DFT results

* gaseous GeCl3(NHEt): PBE0-D3(BJ) dipole moment of the molecule, μ 2.81 D, HOMO level -7.78 eV, calculated HOMO-LUMO energy gap 6.24 eV, zero-point vibrational energy 229.3 kJ/mol, entropy at 298 K and standard pressure 432 J/(mol K), ω of the strongest IR band (harmonic) 1141 1/cm
* amorphous SiO2 surface bearing 4.1 OH groups per nm², reaction O-H* + AlMe2(OiPr) → O-AlMe(OiPr)* + CH4 (AlMe2(OiPr) = isopropoxodimethylaluminium) at a full inhibitor layer of bis(dimethylamino)dimethylsilane (bound by SiMe2(NMe2)2 + H* → SiC4H12N* + C2H7N; 2.1 per nm²), less one molecule per cell,, cell footprint 1.45 nm², gas pressure set to 10 Pa: transition-state theory on optB88-vdW//r²SCAN+rVV10 (remark: not checked against measurements; one patch of a glass that a learned potential made; the reference layer relaxed to a lower form; the slab has a lower form; with estimated vibrations) log10 of the net rate per site in s⁻¹ at 150 °C, for this reaction in the absence of competing ones -3.1, log10 of the net rate per site in s⁻¹ at 250 °C, for this reaction in the absence of competing ones -0.5, log10 of the net rate per site in s⁻¹ at 350 °C, for this reaction in the absence of competing ones -0.3
* Mo, (Zn_Mo + V_Mo) complex, lowest-energy state along the hop path: RPBE (remark: the same calculation in PBEsol missed its lab check) lowest principal value of the force dipole tensor (positive when it dilates the crystal) -11.9 eV, intermediate eigenvalue of the elastic dipole tensor (positive for lattice expansion) -9.8 eV, largest eigenvalue of the defect force-dipole tensor (positive when the defect expands the lattice) -9.8 eV
* amorphous InGaZnO4, Ga atom (with a share of the trapped electrons; neighbours O at 1.86, 1.86 and 1.94 Å; nearest metal Ga at 2.46 Å; 3.51 Å from the defect) at an O vacancy holding one H (charge -1; as H on metal; the missing O was bonded to 2 In and 2 Zn; nearest metals In at 2.0 Å, Zn at 2.0 Å, In at 2.5 Å, Zn at 2.8 Å and Ga at 3.6 Å): LAK on r²SCAN geometries (remark: such values missed their lab check; a learned potential made the glass; it may ionize in a larger cell; metals trap two of the electrons, and in HSE06 such forms are almost never as stable as charge +1; the sign means little, as η is near 1) nuclear quadrupole coupling constant C_Q of ⁷¹Ga -20.5 MHz, electric field gradient asymmetry parameter 0.85
* the aqueous oxidation of the Si-Si bond of SiH2(OH)-Si(OH)3 (a cluster model of silicon) by peracetic acid, 3 further explicit waters, etchant at 1 mol/L, multistep oxidation: r²SCAN-D4/SMD//B3LYP-D4 (remark: this method missed its lab check; the change with temperature is unreliable) log10 of the pseudo-first-order Eyring rate constant per bond in s⁻¹ at 80 °C and 1 mol/L etchant 1.9
* amorphous GaZnO_x (Ga/Zn = 2/1), O atom (bonded to 2 Ga and 1 Zn at 1.83 to 1.95 Å), quenched structure 2, no defects: HSE06 on r²SCAN geometries (remark: such values missed their lab check; a learned potential made the glass) electric quadrupole coupling constant C_Q of the O-17 nucleus 4.94 MHz
* Si(100)-2×1:H, with a single H on every dimer atom, reaction SiHCl3 → SiHCl2* + Cl* (opening one of the surface's Si-Si bonds), cell footprint 1.18 nm², gas pressure set to 10 Pa: transition-state theory on HSE06-D3(BJ)//r²SCAN+rVV10 (remark: r2SCAN+rVV10 missed its lab check on sticking probabilities; a lower path may exist; with estimated vibrations) log10 of the net rate per site in s⁻¹ at 150 °C, for this reaction in the absence of competing ones -23.8, log10 of the net rate per site in s⁻¹ at 250 °C, for this reaction in the absence of competing ones -19.2, log10 of the net rate per site in s⁻¹ at 350 °C, for this reaction in the absence of competing ones -16.0, log10 of the net rate per site in s⁻¹ at 450 °C, for this reaction in the absence of competing ones -13.7
* amorphous mixed oxide of indium, gallium and zinc in the atomic proportions 2:1:3, O atom (bonded to 2 Ga and 2 Zn; 2.45 Å from the defect) at interstitial H (charge -1; as a hydroxyl; nearest metals Ga at 2.4 Å, Zn at 2.5 Å, Zn at 2.5 Å, In at 2.5 Å and Zn at 2.6 Å): r2SCAN (remark: not checked against measurements; a learned potential made the glass; it may ionize in a larger cell; metals trap two of the electrons, and in HSE06 such forms are almost never as stable as charge +1; includes a lasting rearrangement of the glass; without the cell's charged background, about 0.2 eV higher per unit of positive charge; with the core hole its sign may differ) initial-state ΔBE(O 1s) vs. the O mean in the defect-free film 0.12 eV, O 1s BE shift (initial state only, same atom, defective minus pristine) -0.45 eV
* first transition state (TS1) in the aqueous reaction of F⁻ with In(OH)F(H2O)-NHIn(OH)2(H2O) (InN model cluster, In-N scission), 3 further explicit waters, etchant at 1 mol/L, a path on which the metal first binds the new group; at this point: In-F forms: ωB97M-V/SMD//B3LYP-D4 WBI of the In–N bond to the leaving group 0.45, central In atomic charge (IAO) 1.58 e, IAO charge on the leaving N -1.01 e, Wiberg bond index of the forming In–F bond 0.12
* perovskite SrTiO3 with 1 Ca for Sr in 8 formula units, stress-free, space group P1, pseudocubic axes a ≤ b ≤ c: PBEsol (remark: the same calculation in r2SCAN+rVV10 missed its lab check; functionals disagree on whether it's polar; the cell is polar, so this may be a frozen ferroelectric's response; omits the quantum motion that keeps real SrTiO3 non-polar) soft-mode frequency (E ∥ a) 60 1/cm, soft-mode frequency (E ∥ b) 60 1/cm, soft phonon frequency for polarization along c 38 1/cm, Δε_soft/ε_ion along a 0.11, Δε_soft/ε_ion along b 0.16, relative contribution of the soft mode to the lattice dielectric constant along c 0.33
* single Pd atom on S-deficient freestanding monolayer 1T-SnS2, one S atom removed from the top surface: r²SCAN+rVV10 (remark: not checked against measurements) Eb for penetration through the sheet, from the most stable site 1.53 eV
* ZnSe [F-43m, no. 216], 60° perfect dislocation, Burgers vector 1/2⟨110⟩, line along ⟨110⟩, glide plane (111), core structure: glide set, with a 5/7 ring and a single period, dipole array with cores 20 Å apart: HSE06 on r²SCAN geometries (remark: not checked against measurements) E/L (core + elastic), Se/Zn core average 0.924 eV/Å
* Si-terminated HfSi(210) slab with HCHO adsorbed (bulk axes b < c < a): r²SCAN+rVV10//rev-vdW-DF2 (remark: the same calculation in rev-vdW-DF2 missed its lab check) adsorption energy E_ads (negative = bound) -2.08 eV, formation energy relative to CH4(g), H2O(g) and H2(g) 0.53 eV
* OH on CO-precovered Rh(111) (9.9 CO/nm²), periodic surface cell of 1.01 square nanometres: r²SCAN+rVV10//rev-vdW-DF2 (remark: the same calculation in rev-vdW-DF2 missed its lab check on clean surfaces; the slab's lower magnetic state isn't used) formation energy (reference species: H2O(g), H2(g)) 0.03 eV, adsorption energy difference from the bare surface (positive if weaker) 0.22 eV
* Ru(CO)5 adsorbed on Al-terminated RuAl(100): detailed balance with unit sticking on rev-vdW-DF2 (remark: this method missed its lab check on binding energies) log10(k_des/s⁻¹) at 200 °C -3.3, log10(k_des/s⁻¹) at 300 °C 0.8, log10(k_des/s⁻¹) at 400 °C 3.6
* the gas-phase reaction InCl2(acac) → InCl(acac) + Cl, acac: acetylacetonato: r²SCAN-D4//PBE0-D3(BJ) (remark: not checked against measurements) bond dissociation enthalpy at 298 K 382.2 kJ/mol